First-principles data

| crystal | case | functional | remark | result |
|---|---|---|---|---|
| amorphous In-Ga oxide (In:Ga = 1:5) | Ga atom (bonded to 4 O; to 5 O without the defect; 1.97 Å from the defect) at an O vacancy (charge +2; the missing O was bonded to 1 In and 2 Ga; nearest metals Ga at 2.0 Å, In at 2.4 Å, Ga at 2.5 Å, Ga at 3.4 Å and Ga at 3.7 Å) | r²SCAN | not checked against measurements; a learned potential made the glass; the structure isn't a minimum in HSE06; includes a lasting rearrangement of the glass; without the cell's charged background, about 0.2 eV higher per unit of positive charge; with the core hole its sign may differ | initial-state contribution to the Ga 1s binding energy shift from the average over Ga atoms in the defect-free film 0.32 eV; initial-state ΔBE(Ga 1s) vs. the same atom without the defect 0.30 eV |
| hcp Ru(0001) / 14.3 O atoms per nm² / CsCl-type RuAl(110) junction | listed from the bottom up, matched at 15:8 surface cells, strained by up to 2%, close-packed rows parallel | r²SCAN | an idealized interface; a lower structure may exist | net Bader charge per unit area of the O -23.5 e/nm² |
| amorphous 1:4:1 indium-gallium-zinc oxide | O atom (bonded to 2 In and 1 Ga; 2.80 Å from the defect) at an O vacancy holding one H (charge -1; as H on metal; the missing O was bonded to 1 In and 2 Ga; nearest metals Ga at 1.4 Å, In at 1.9 Å, Ga at 2.1 Å, In at 3.4 Å and Ga at 3.5 Å) | r²SCAN | not checked against measurements; a learned potential made the glass; metals trap two of the electrons, and in HSE06 such forms are almost never as stable as charge +1; without the cell's charged background, about 0.2 eV higher per unit of positive charge; with the core hole its sign may differ | initial-state contribution to the O 1s binding energy shift from the average over O atoms in the defect-free film -0.77 eV; initial-state ΔBE(O 1s) vs. the same atom without the defect -0.11 eV |
| the reaction CH2NH2* → CH2NH* + H* on Si-terminated tetragonal MoSi2(112) | - | harmonic transition-state theory on rev-vdW-DF2 | this method missed its lab check on barriers; the surface itself rearranges | log₁₀ of the forward rate constant kf (s⁻¹) at 200 °C 3.5; log₁₀ of the forward rate constant kf (s⁻¹) at 300 °C 5.1; log₁₀ of the forward rate constant kf (s⁻¹) at 400 °C 6.2; log10(k_rev/s⁻¹) at 300 °C, per site at unit coverages 1.9 |
| Na-In co-doped wurtzite ZnO with 4.17% Na and 4.17% In on the cation sites | stress-free, one quasi-random Zn44Na2In2O48 cell | HSE06 | this method missed its lab check | calculated energy gap (counting any defect levels) 2.37 eV |
| amorphous SiO₂ with 4.1×10¹⁴ OH/cm² | reaction O-H* + WCl5 → O-WCl4* + HCl at a full inhibitor layer of acetic acid (bound by AcOH + OH* → C2H3O2* + H2O; 3.4 per nm²), less one molecule per cell,, 1.45 nm² cell, gas at 10 Pa | transition-state theory on HSE06-D3(BJ)//r2SCAN+rVV10 | not checked against measurements; an unconfirmed saddle; one patch of a glass that a learned potential made; the slab has a lower form; with estimated vibrations | Arrhenius Ea of the reaction from the adsorbed state at 400 °C 1.30 eV; log10 of the rate constant from the adsorbed state in s⁻¹ at 400 °C 3.5; log10 of the reactive sticking coefficient at 400 °C -4.9 |
| monoclinic zirconia | point defect Si(Zr), in its lowest form at each charge | DD-r2SCAN | not checked against measurements | donor level (+/0) above Ev 1.21 eV; pressure coefficient of the (+1/0) transition level relative to the valence band maximum -40 meV/GPa; pressure derivative of the (+1/0) level depth below the conduction-band minimum 41 meV/GPa |
| amorphous 2:2:1 indium-gallium-zinc oxide | O atom (bonded to 1 In, 1 Ga and 1 Zn at 1.82 to 2.11 Å), defect-free, quenched sample 6 | HSE06 on r2SCAN geometries | such values missed their lab check; a learned potential made the glass | ¹⁷O quadrupole coupling C_Q (eQV_zz/h) -3.25 MHz |
| H/Si(111), coverage 1.3 H nm⁻², adsorbed on the clean 2×2 adatom/rest-atom reconstruction | reaction 1/2 H2(g) → H(surface), 1.53 nm² cell | rev-vdW-DF2//r2SCAN+rVV10 | r2SCAN+rVV10 missed its lab check on metals | coverage-averaged reaction energy, 0 → this coverage -0.76 eV |
| Ca-Si co-doped wurtzite Al₀.₇₅Sc₀.₂₅N with 4.17% Ca and 4.17% Si on the cation sites | stress-free, one quasi-random Al32Sc12Si2Ca2N48 cell | r²SCAN | - | open-circuit longitudinal sound velocity along the c axis 9.26 km/s |
| gaseous Zr(OMe) | name: methoxozirconium | r2SCAN-D4//ωB97X-D3(BJ) | not checked against measurements | VIE 5.78 eV; adiabatic ionization energy 5.75 eV; vertical electron affinity 0.40 eV; adiabatic electron affinity 0.51 eV; anion vertical electron detachment energy (VEDE) 0.59 eV |
| bare Cu(111) | reaction phenol → C6H5O* + H* (by C-H scission), 0.88 nm² cell | RPBE//r2SCAN+rVV10 | r2SCAN+rVV10 missed its lab check on barriers | reaction barrier from the adsorbed state 1.32 eV; ETS − E(separated reactants) 1.96 eV |